First-principles data

HSE06 predicts that Pt₈Co₂MnFe (P3̄1m) has a density of states within about 0.4 eV of the Fermi level of 0.439 states/eV per atom, a spin polarisation near the Fermi level of -29.24 % and a largest spin moment on one atom of 4.188 μB.